Calculated properties

At the DFT-r2SCAN level, Ta8Hg in I4/mmm (+1.6% uniaxial strain along [110]) shows an average lateral strain of -0.513 %.
At the r2SCAN+D3(BJ) level, CsRb2Au3Sb2 in R-3m shows a V/N of 33.3 Å3/atom.
At the rVV10 level, Kr in P63/mmc shows a V/N of 42.3 Å3/atom.
According to DFT-PBEsol, ZrCoCu4 in F-43m has a lattice parameter a of 6.733 Å, a density ρ of 8.799 g/cm³ and a nearest-neighbor distance averaged over all atoms of 2.507 Å.
According to DFT-PBEsol, Zn3InAlSe6 in R3 (+3% biaxial strain parallel to (0001), zero out-of-plane strain) has an electron band mass of 0.13 m₀.
According to HSE06+D3, CS2 in P42/mnm has a V/N of 31.0 Å3/atom.
At the DFT (LDA) level, SnTiSe4 in P-42c (at 4.5 GPa) shows a calculated bandgap energy of 0.00 eV.
At the MS0 level, Ge2SiC in R-3m shows an electronic DOS in a window of about ±0.2 eV centered on the Fermi energy of 0.157 states/eV per atom.
At the PBE0 level, C6H4BrNO3 in P21/c (at 2 gigapascals) shows a calculated direct gap Eg,dir of 2.901 eV.
According to DFT-PBEsol, Ni5Cu7 in P3m1 (at 4.5 gigapascals) has an electronic DOS in a window of about ±0.4 eV centered on the Fermi energy of 0.926 states/eV per atom, a DOS spin polarization near EF of -32.50 % and a maximum spin magnetic moment on a single atom of 0.436 μB.
In experiments on MnAl6 (Cmcm), the band gap is 0 eV (metallic, no gap). At the DFT-r2SCAN level, MnAl6 in Cmcm shows a calculated bandgap energy of 0.00 eV.
At the HISS level, 1T-SiTe2 (-3% [11-20] uniaxial strain) (remark: doubtful: the k-mesh, or the interpolation on it, may be too coarse) shows an electronic DOS in a window of about ±0.2 eV centered on the Fermi energy of 0.275 states/eV per atom and a mean Fermi velocity ⟨vF⟩ of 5.951 10⁵ m/s.
At the vdW-DF2 level, K2TlBr3 in Immm (remark: without LO-TO splitting) shows a highest Γ-point phonon frequency of 126 cm⁻¹.
At the MACE-MPA-0 (machine-learned potential) level, Ru6CoSi7 in P4/mmm shows a K0 of 298 GPa.
At the HSE06+D3 level, C12H14Cl2N2O8 in P-1 (at 1.5 gigapascals) shows a d_max from H to its first coordination shell of 1.086 Å and a volumetric change of -7.590 %.
According to MACE-MPA-0 (machine-learned potential), Ta3Ir4Ag in P4/mmm has a polycrystalline shear modulus in the Voigt-Reuss-Hill approximation of 74.46 GPa, an E_Hill of 199.5 GPa, an elastic stiffness constant C11 of 341.2 GPa, an elastic stiffness constant C12 of 125.6 GPa, an elastic stiffness constant C13 of 157.7 GPa and an elastic stiffness constant C33 of 301.0 GPa.
At the r2SCAN+SOC level, HfMoW2Si4 in Pmmm shows a formation energy of 0.04 eV/atom.
At the DFT-r2SCAN level, α-AgGaO2 (+0.75% biaxial strain parallel to (0001)) (remark: doubtful) shows a hole effective mass mh* harmonically averaged over directions of 0.730 m₀.
According to DFT-PBEsol, Mo15Co in Pm-3m (+0.75% [111] uniaxial strain) has a V/N of 15.1 Å3/atom.
According to rev-vdW-DF2+SOC, VTe2 in P63mc (at 2 gigapascals) (remark: doubtful) has a maximum spin magnetic moment on a single atom of 0.645 μB.
At the SevenNet-0 (machine-learned potential) level, ScCo2C in P6222 shows a softest optical mode frequency at q = 0 (negative if unstable) of 31.46 cm⁻¹.
At the PBEsol+DMFT level, Ba2RhZnSe6 in Fm-3m shows a largest long-lived d-shell local moment in the paramagnetic state of 0.241 μB, a largest instantaneous d-shell magnetic moment of 1.220 μB and a quasiparticle mass renormalization of 1.074.
According to DFT-r2SCAN, Ag3SbTe4 in C2/m has a V/N of 26.9 Å3/atom.
According to r2SCAN+D3(BJ), C4H4Cl2HgN2 in C2/c has an average distance from the Cl site to its 10 nearest neighbors of 3.002 Å.
According to TASK, CB4Cl6O in R3m (+1.5% shear, axes [11-20] and [0001]) (remark: doubtful) has an electron band mass of 5.75 m₀.
According to EAM (force field), Ti4MoCu3 in P4/mmm (-1.6% [100] uniaxial strain) has an E_strain of 0.821 meV atom⁻¹ and an axial stress under uniaxial loading (tensile positive) of -1.086 GPa.
According to DFT-PBEsol, La2AlTe in R-3m has a θD from elastic constants of 207.0 K.
According to r2SCAN-L, Ti3Ta5 in P4/mmm (remark: doubtful) has an imaginary refractive index (589 nm) of 2.150.
At the CAM-B3LYP level, CsVAs2O7 in C2 (+4.5% biaxial strain parallel to (010), zero out-of-plane strain) shows a calculated bandgap energy of 6.79 eV.
At the rev-vdW-DF2 level, TiPtO4 in Imm2 shows a V/N of 10.8 Å3/atom.
At the GLLB-SC level, GaAl3P4 in Amm2 shows a calculated direct gap Eg,dir of 2.743 eV.
According to evGW0@r2SCAN, SnSb2Te4 in R-3m (-1.5% uniaxial strain along [1-100]) has a calculated bandgap energy of 0.40 eV.